{"formula": "cubic dicalcium silicide", "xc": "r2SCAN", "density ρ [g/cm3]": 1.96, "formation energy with respect to competing phases [meV per atom]": -43, "cohesive energy (E_coh) [eV per atom]": 3.49, "measured": "Ca2Si (PbCl2 type, Pnma): density = 2.17 g/cm³"}
{"formula": "orthorhombic AlGeF7", "sg": "Imma", "xc": "r2SCAN", "density ρ [g/cm3]": 3.40, "formation energy with respect to competing phases [meV per atom]": -2, "cohesive energy (E_coh) [eV per atom]": 4.64}